Simulation summary

compound & space group & case & method & remark & result & experiment \\
\hline
tantalum cobalt phosphide Ta4CoP & P4/mcc & (101) face, 3.8 Å thick film & SevenNet-l3i5 (machine-learned potential) & - & γ_surf 2.1 J/m² & - \\
WIr7 intermetallic & Fm-3m & neutral V_W defect, calculated in a cell of 32 atoms & r2SCAN & - & density of states within about 0.4 eV of the Fermi energy 0.764 states/eV per atom & - \\
In4Ga4PSb7 & Pm & Pb_Ga defect (site 1 of 4), substituted fraction x = 1/8 & PBEsol & doubtful & substitution energy 0.9 eV & - \\
Bi8Se5Cl & Cm & two dopants in close proximity & GFN1-xTB (tight binding) & doubtful: it relaxed to a cell whose proportions differ from the given one's by over 8% & pair interaction energy E_int (negative values indicate attraction) -0.230 eV & - \\
scandium gallium oxide Sc4Ga2O & - & (100) film, about 8 Å thick, orientation given in the ordered crystal's axes, with aluminum in place of the outermost scandium & r2SCAN & - & work function 3.8 eV & - \\
chalcopyrite copper gallium diselenide & - & Ru_Ga defect, substituted fraction x = 1/8 & SevenNet-l3i5+D3(BJ) (machine-learned potential) & - & substitution energy 2.1 eV & - \\
CoSe2 & Fd-3m & (001) surface, 9.6 Å film & HSE06 & - & work function 5.7 eV & - \\
NiAs-type AlAs & P63/mmc & Pb substituting for Al, 1 in 18 & r2SCAN & - & substitution energy 1.9 eV & - \\
zirconium titanium silicide ZrTiSi & - & (001) film, ~7 Å thick, indexed on the ordered crystal's axes & PBEsol & - & density of states within about 0.2 eV of the Fermi energy 1.182 states/eV per atom & - \\
Be3Nb intermetallic & R-3m & niobium-site vanadium (16-fold site), substituted fraction x = 1/12 & r2SCAN & - & a 4.540 Å; lattice parameter c 20.96 Å; average distance from the dopant site to its 16 nearest neighbors 2.661 Å; relative change in volume per atom -1.165 % & - \\
gadolinium indate(001) surface & Pnma & 8.3 Å thick film & PBEsol+SOC & - & γ_surf 1.3 J/m² & - \\
CaTiF6 & C2/m & Lu substituting for Ca, 1 in 4 & r2SCAN & - & substitution energy -0.3 eV & - \\
silicon carbide & P3m1 & - & rMS-RPBEl & - & strong-absorption onset (α = 10 μm⁻¹) 4.741 eV; R(589 nm) 21.34 %; index of refraction at 589 nm 2.717; optical constant k at λ = 589 nm 0.000; index of refraction at 193 nm 3.919; optical constant k at λ = 193 nm 1.528 & SiC (6H, P63mc): refractive index = 2.53 (at 2431 nm, interference) \\
post-titanite CaGe2O5 & - & Ga_Ge defect (5-fold site), substituted fraction x = 1/8 & r²SCAN+rVV10 & - & total spin moment per cell 1 μ_B; maximum site-projected spin moment 0.240 μ_B & - \\
Co2Pd7Ni5 intermetallic & P3m1 & - & OFR2 & - & density of states within about 0.4 eV of the Fermi energy 1.346 states/eV per atom; spin polarization around the Fermi energy -62.35 %; maximum site-projected spin moment 2.056 μ_B & - \\
Ba2Al4Si3Ge & P-4m2 & - & optB88-vdW & - & density of states within about 0.4 eV of the Fermi energy 0.331 states/eV per atom & - \\
rubidium silver vanadium selenide Rb2AgVSe4 & Fddd & (100) face, 5.9 Å thick film & HISS & - & ionization potential (IP) 4.3 eV & - \\
NaAg3HfS4 & P-43m & neutral Na vacancy, 36-atom cell, from the pure elements & PET-OMat-S+D3(BJ) (machine-learned potential) & - & ΔEf 2.7 eV & - \\
Zr3Mn3Ge2Si & P-62m & (10-10) surface, 11.3 Å film & HSE06 & doubtful & work function 3.5 eV & - \\
yttrium tantalum oxide Y3TaO7 & P-1 & Cl_O defect (site 1 of 7), substituted fraction x = 1/28 & HSE06 & - & a 6.316 Å; b-axis lattice constant 6.544 Å; lattice parameter c 7.559 Å; d_avg (doped site to nearest atom) 2.513 Å; relative change in volume per atom 2.080 % & - \\
UO2Br & Cmcm & sheet, 2 layers & TASK & - & ionization potential (IP) 6.2 eV & - \\
chalcopyrite lithium aluminum telluride(110) surface & - & 6.7 Å thick film & HSE06 & - & ionization potential (IP) 6.1 eV & - \\
TaW7 & Pm-3 & Zr substituting for Ta, 1 in 8 & PBEsol & - & substitution energy 1.1 eV & - \\
CaMg14Zr intermetallic & P4/mmm & neutral Zr_Mg defect (site 4 of 5), 32 atoms per supercell, pure elements as reference & r²SCAN+rVV10 & doubtful: it includes the strain energy of another functional's geometry & ΔEf 0.2 eV & - \\
lead diselenide & Pnnm & neutral Se_Pb defect, calculated in a cell of 24 atoms & HSE06 & - & calculated width of the largest electronic gap close to EF 0.250 eV; calculated HOMO-LUMO energy gap ΔEHL 0.250 eV & - \\
Li2InGaSe4 & I-4 & Si substituting for Ga, 1 in 5 & vdW-DF-cx & doubtful: it includes the strain energy of another functional's geometry & substitution energy 1.9 eV & - \\
La2Ni intermetallic & C2/m & - & PET-OMat-S (machine-learned potential) & - & GH 10.39 GPa; isotropic Young's modulus in the Voigt–Reuss–Hill (VRH) scheme 27.82 GPa; Hill-averaged Poisson ratio 0.339; aggregate compressional wave velocity VP 2.516 km s⁻¹; aggregate shear-wave velocity VS 1.243 km s⁻¹; Debye temperature from elastic constants 137.3 K & - \\
yttrium nickel aluminum silicide Y2NiAl4Si2 & I4/mmm & - & PET-OMat-S (machine-learned potential) & - & GH 55.81 GPa; isotropic Young's modulus in the Voigt–Reuss–Hill (VRH) scheme 139.4 GPa; single-crystal elastic constant C11 156.6 GPa; single-crystal elastic constant C12 63.08 GPa; single-crystal elastic constant C13 51.53 GPa; single-crystal elastic constant C33 188.7 GPa & - \\
CoNi5 & P4/mmm & (101) surface, 11.9 Å film & r2SCAN & - & γ_surf 2.5 J/m² & - \\
CsCu4S3 & P4/mmm & Ni substituting for Cu, 1 in 16 & HSEsol & - & density of states within about 0.4 eV of the Fermi energy 0.287 states/eV per atom; spin polarization around the Fermi energy 14.09 %; total spin moment per cell 0.805 μ_B; maximum site-projected spin moment 1.377 μ_B & - \\
LaRuZn intermetallic & - & (10-10) film, about 12 Å thick, orientation given in the ordered crystal's axes, with yttrium in place of the outermost lanthanum & r2SCAN & - & calculated VBM–CBM gap 0.0 eV & - \\
LiMn3S4F2 & P-3m1 & Se_S defect (3-fold site), substituted fraction x = 1/12 & r²SCAN+rVV10 & - & density of states within about 0.4 eV of the Fermi energy 0.246 states/eV per atom; spin polarization around the Fermi energy 96.03 %; total spin moment per cell 36 μ_B; maximum site-projected spin moment 4.319 μ_B & - \\